With HSE06 ΔSCF on r²SCAN+rVV10 geometries, we obtain for an In atom (in C2H6In; bonded to 2 C, and to 2 O of the surface) of the adsorbed product of the step O-H* + InMe3 → O-InMe2* + CH4 on AlN(10-10) with one OH on each surface Al atom and one H on each surface N atom (surface coverage 1.08 nm⁻²) (remark: its lab check passed, but had no case like this; the surface is metastable, as it has a lower form; its calibration, in a metal, may not carry over; the product may have lower forms) an In 3d5/2 BE (vs. E_vac of the adsorbate-free surface, one-point calibration to experiment) of 449.27 eV.
Calculations on an In atom (in CH4InO; bonded to O and C, and to 2 O of the surface) of the adsorbed product of the step O-InMe2* + H2O → O-InMe(OH)* + CH4 (earlier: InMe3 binds at O-H and loses Me as CH4) on bixbyite-phase In2O3(111) after hydroxylation, with 3.4 OH/nm² in bridging positions (surface coverage 0.56 nm⁻²) with PBEsol ΔSCF on r²SCAN+rVV10 geometries (remark: its lab check passed, but had no case like this; its calibration, in a metal, may not carry over; the product may have lower forms) yield an In 3d5/2 BE (vs. E_vac of the adsorbate-free surface, one-point calibration to experiment) of 449.21 eV.
With RPBE ΔSCF on r²SCAN+rVV10 geometries, we obtain for an In atom (bonded to 3 Cl, and to 3 Ir of the surface) of intact adsorbed InCl3 on (2×2) phase of fcc-site O on Ir(111) at 1/4 ML coverage (surface coverage 0.98 nm⁻²) (remark: its lab check passed, but had no case like this; partly dissociated, with a bond stretched by over 18%; its calibration, in a metal, may not carry over) a binding energy of the In 3d5/2 photoemission line (zero at the Fermi level, calibrated using one measured line) of 444.11 eV.
With PBEsol ΔSCF on r²SCAN+rVV10 geometries, we obtain for a surface In atom (bonded to 3 As, and to O of the adsorbate; 0.5 Å below the adsorbate-free surface's top heavy atom) beside intact adsorbed O2 on bare In0.5Ga0.5As(110) (coverage 0.69 per nm²) (remark: its lab check passed, but had no case like this; the alloy is an ordered stand-in; its calibration, in a metal, may not carry over; a bond of the surface opens) an In 3d5/2 BE (vs. E_vac of the adsorbate-free surface, one-point calibration to experiment) of 449.14 eV.
With r²SCAN ΔSCF on r²SCAN+rVV10 geometries, we obtain for a surface In atom (bonded to 3 P, and to N of the adsorbate; 0.3 Å below the adsorbate-free surface's top heavy atom) beside intact adsorbed SiMe2(NMe2)2 on clean InP(110) (surface coverage 0.68 nm⁻²) (remark: its lab check passed, but had no case like this; its calibration, in a metal, may not carry over) an In 3d5/2 BE (vs. E_vac of the adsorbate-free surface, one-point calibration to experiment) of 449.26 eV.
With RPBE ΔSCF on r²SCAN+rVV10 geometries, we obtain for an In atom (bonded to 3 C, and to Co of the surface) of intact adsorbed InMe3 on CoSi2(111) (bare, Si-Co-Si termination) (surface coverage 0.91 nm⁻²) (remark: its lab check passed, but had no case like this; its calibration, in a metal, may not carry over; at best metastable, as a reacted form is lower) a binding energy of the In 3d5/2 photoemission line (zero at the Fermi level, calibrated using one measured line) of 442.47 eV.